Mg5Zn3 (P63/mcm), Ni substituting for Zn, 1 in 12 by r2SCAN => density of states within about 0.4 eV of the Fermi energy 0.314 states/eV per atom
hexagonal CaRh6Ge3Sb (P-6m2, No. 187), Si_Ge defect, site fraction 1/9 by BEEF-vdW => density of states within about 0.4 eV of the Fermi energy 0.399 states/eV per atom